First-principles data

A neutral Co vacancy in Heusler MnCo2Si [Fm-3m] (32-atom cell, from the pure elements) was studied in PET-OMat-S (machine-learned potential), where its defect formation energy equals 1.1 eV.

A neutral W vacancy in hexagonal tungstic oxide [P6/mmm] (24-atom supercell, W-rich conditions) was studied in r2SCAN+rVV10, where its defect formation energy equals 17.2 eV.

A neutral C vacancy in Sn3SiC4 [P-43m] (32-atom cell, from the pure elements) was studied in DFT (PBE), where its defect formation energy equals 1.5 eV.

Within DFT (PBEsol), a neutral interstitial O atom in NaCl-type tin(II) selenide (32-atom supercell, Sn-rich conditions) (remark: doubtful: it includes the strain energy of another functional's geometry) is found to have a defect formation energy of -1.0 eV.

Within SevenNet-l3i5 (machine-learned potential), a neutral Hf-on-Si antisite (site 1 of 2) in ordered Hf$_{0.5}$Zr$_{0.5}$SiO$_4$ [I-4] (24-atom supercell, referenced to the pure elements) is found to have a defect formation energy of -1.3 eV.

A neutral Ge-on-C antisite (next to 2 Ge and 2 Si) in SiGeC2 [P-4m2] (32-atom cell, from the pure elements) was studied in PET-OMat-S (machine-learned potential), where its defect formation energy equals 3.6 eV.

A neutral As-on-P antisite in ordered Ta$_{0.5}$Nb$_{0.5}$As$_{0.5}$P$_{0.5}$ [Imm2] (36-atom supercell, referenced to the pure elements) was studied in DFT (PBEsol), where its defect formation energy equals 0.8 eV.

A neutral Zr vacancy (4-fold site) in ordered Hf$_{0.25}$Zr$_{0.5}$Ti$_{0.25}$O$_2$ [I-4] (24-atom supercell, referenced to the pure elements) was studied in SevenNet-l3i5+D3(BJ) (machine-learned potential), where its defect formation energy equals 16.0 eV.

A neutral Cu vacancy (next to 4 Al and 4 Cu) in NiCu$_2$Al [F-43m] (32-atom supercell, referenced to the pure elements) was studied in SevenNet-l3i5 (machine-learned potential), where its defect formation energy equals 0.3 eV.

Within r2SCAN+D3(BJ)-ATM, a neutral Al vacancy (site 1 of 3) in Al3GaO6 [Cm] (30-atom cell, from the pure elements) (remark: doubtful: it includes the strain energy of another functional's geometry) is found to have a defect formation energy of 13.4 eV.

Within r2SCAN+D3(BJ), a neutral Pt-on-Zr antisite (site 1 of 3) in Zr$_3$PtS$_4$Te$_4$ [Pm] (24-atom supercell, referenced to the pure elements) is found to have a defect formation energy of 3.7 eV.

A neutral Ge vacancy in ordered Ge$_{1.5}$Si$_{1.5}$N$_4$ [R3] (28-atom supercell, referenced to the pure elements) was studied in r2SCAN meta-GGA (remark: doubtful: it includes the strain energy of another functional's geometry), where its defect formation energy equals 8.1 eV.

Within DFT (PBEsol), a neutral Cr vacancy (site 1 of 2) in hexagonal Laves phase TaCr$_2$ (36-atom supercell, Ta-rich conditions) is found to have a defect formation energy of 2.9 eV.

A neutral S vacancy (site 3 of 3) in CeOS [P3m1] (36-atom cell, from the pure elements) was studied in SevenNet-l3i5+D3(BJ) (machine-learned potential), where its defect formation energy equals 2.4 eV.

Within DFT-LDA, a neutral Ge vacancy (site 1 of 2) in GeSi6 [Cm] (42-atom cell, Si-rich) (remark: doubtful: it includes the strain energy of another functional's geometry) is found to have a defect formation energy of 3.5 eV.

Within r2SCAN meta-GGA, a neutral N vacancy (site 1 of 2) in In$_4$N$_2$PSb [P1] (32-atom supercell, referenced to the pure elements) is found to have a defect formation energy of -1.1 eV.

A neutral In vacancy in ordered Ga$_{0.5}$In$_{0.5}$Sb [P3m1] (36-atom supercell, referenced to the pure elements) was studied in DFT (PBE) (remark: doubtful: it includes the strain energy of another functional's geometry), where its defect formation energy equals 0.7 eV.

A neutral interstitial O atom in TaNbN [P31m] (27-atom supercell, referenced to the pure elements) was studied in r2SCAN meta-GGA, where its defect formation energy equals -1.6 eV.

Within vdW-DF-C09, a neutral Cu-on-Li antisite in LiCu2P2 [I4/mmm] (25-atom cell, from the pure elements) (remark: doubtful: it includes the strain energy of another functional's geometry) is found to have a defect formation energy of 2.3 eV.

Within DFT (PBEsol), a neutral Nb vacancy in TiNbC$_2$ [P4/mmm] (32-atom supercell, referenced to the pure elements) is found to have a defect formation energy of 7.0 eV.

Within MACE-MPA-0 (machine-learned potential), a neutral O vacancy (next to 2 Ru and 1 Ti) in TiRu$_3$O$_8$ [R-3] (24-atom supercell, referenced to the pure elements) is found to have a defect formation energy of 2.8 eV.

A neutral S vacancy (site 4 of 6) in Cd$_5$HgS$_6$ [Pm] (24-atom supercell, referenced to the pure elements) was studied in MS2 (remark: doubtful: it includes the strain energy of another functional's geometry), where its defect formation energy equals 1.9 eV.

A neutral Pt-on-Te antisite (site 2 of 3) in ordered PtSe$_{1.25}$Te$_{0.75}$ [P3m1] (36-atom supercell, referenced to the pure elements) was studied in DFT (PBE) (remark: doubtful: it includes the strain energy of another functional's geometry), where its defect formation energy equals 0.7 eV.

A neutral S vacancy in Mo2STe3 [P3m1] (24-atom cell, from the pure elements) was studied in r2SCAN+rVV10 (remark: doubtful: it includes the strain energy of another functional's geometry), where its defect formation energy equals 3.7 eV.

Neutral interstitial O in NaLiO [P6$_3$/mmc] (24-atom supercell, referenced to the pure elements) was studied in DFT (PBE), where its defect formation energy equals -0.3 eV.

Within PET-OMat-S+D3(BJ) (machine-learned potential), a neutral Mg-site vacancy (next to 1 Se and 3 Te) in Mg3SSeTe [P3m1, No. 156] (54-atom simulation cell, with respect to the elemental phases) is found to have a defect formation energy of 2.9 eV.

Within PET-MAD-S 1.6 (machine-learned potential), a neutral W interstitial in W3VS8 [Pmm2] (24-atom cell, from the pure elements) (remark: doubtful: it includes the strain energy of another functional's geometry) is found to have a defect formation energy of 1.4 eV.

Within MACE-MPA-0+D3(BJ) (machine-learned potential), a neutral Se-on-Mo antisite (site 4 of 4) in Mo4SSe7 [P3m1] (36-atom cell, from the pure elements) is found to have a defect formation energy of 4.2 eV.

A neutral Ga vacancy in Ga$_3$PO$_7$ [R3m] (33-atom supercell, referenced to the pure elements) was studied in SevenNet-l3i5 (machine-learned potential), where its defect formation energy equals 9.5 eV.

A neutral In vacancy (site 2 of 3) in ScIn$_3$Al$_2$N$_6$ [P3m1] (36-atom supercell, referenced to the pure elements) was studied in DFT (PBEsol), where its defect formation energy equals 6.2 eV.

Within DFT (PBEsol), a neutral Ni vacancy (site 2 of 4) in FePtPd$_2$Ni$_4$ [Pmm2] (-0.5% biaxial strain in the (010) plane ({100} in the parent tetragonal cell), 32-atom supercell, referenced to the pure elements) is found to have a defect formation energy of 1.5 eV.

A neutral Si interstitial in diamond cubic Si [Fd-3m] (54-atom cell, from the pure elements) was studied in DFT (PBE), where its defect formation energy equals 3.7 eV.